BaSnO₃ perovskite, film orientation: (111), biaxial strain: +2%, SG: R-3c
functional: GGA-PBEsol
remark: not checked against measurements; functionals give different space groups
calculated energy gap: 0.85 eV